[r²SCAN] Sn on Ti's site in amorphous TiB2, mean over sites (remark: a learned potential made the glass): Sn Bader charge = 0.61 e, QTAIM atomic volume of Sn = 16.3 Å3, m_Sn = 0 Bohr magnetons, shortest interatomic distance from Sn = 2.35 Å
[r²SCAN] monoclinic HfO2 (P21/c), Sn on Hf's site next to Y on Hf's site, charge -1, atom: Sn with 7 O at 1.99 to 2.56 Å, part of the defect: net Bader charge on Sn in the ground state = 2.55 e
[r²SCAN] W2C (ditungsten carbide) (P-31m), tin hopping between interstitial positions: Bader charge on Sn at the saddle point = 0.04 e, magnetic moment of Sn at the transition state = 0 Bohr magnetons, transition-state relaxation volume = 24.2 Å3, minimum Sn-W distance at the transition state = 2.49 Å, minimum Sn-C distance at the transition state = 2.53 Å
[r²SCAN] Pd2Si (P-62m), Sn migration by the vacancy mechanism, on Pd's site, paired with a vacancy of Pd: net atomic charge of Sn from Bader analysis, lowest-energy state = 0.62 e, magnetic moment of Sn in the lowest-energy state = 0 Bohr magnetons, relaxation volume Ω_rel of the lowest-energy state = 9.0 Å3, shortest Sn-Pd distance in the lowest-energy state = 2.63 Å, shortest Sn-Si distance in the lowest-energy state = 2.85 Å
[r²SCAN] TaN (P-62m), Sn migration by the vacancy mechanism, on Ta's site, paired with a vacancy of Ta: net atomic charge of Sn from Bader analysis, lowest-energy state = 0.78 e, magnetic moment of Sn in the lowest-energy state = 0 Bohr magnetons, relaxation volume Ω_rel of the lowest-energy state = 0.5 Å3, shortest Sn-N distance in the lowest-energy state = 2.18 Å
[r²SCAN] an extra Sn atom in amorphous HfO2, charge +4, mean over cells' lowest sites (remark: a learned potential made the glass): Sn Bader charge = 2.55 e, net spin moment = 0.0 Bohr magnetons
[r2SCAN on r2SCAN+rVV10 geometries] hydroxylated rutile SnO2(110), with 4.7 terminal OH and 4.7 bridging OH per nm², surface Sn atom (bonded to 5 O, and to O of the adsorbate; 1.9 Å below the adsorbate-free surface's top heavy atom) beside the adsorbed product of the step OH* + H2O2 → OOH* + H2O, coverage 0.78 per nm² (remark: the product may have lower forms): net Bader charge of the tin atom in the ground state = 2.53 e, net Bader charge of the core-ionized tin atom, core-hole charge included = 2.83 e
[r²SCAN] Ni3Si (trinickel silicide) (Pm-3m), added Sn atom, having taken the site of one Ni, which it pushed off: net Bader charge of tin = 0.68 e, Sn site moment, m(Sn) = 0 Bohr magnetons, defect relaxation volume = 29.3 Å3, nearest Sn–Ni separation = 2.53 Å, nearest Sn–Si separation = 2.73 Å
[r²SCAN] interstitial Sn in amorphous TiN, relaxed from the largest voids, mean over sites (remark: a learned potential made the glass): net atomic charge of Sn from Bader analysis, saddle point of the easiest hop = -0.03 e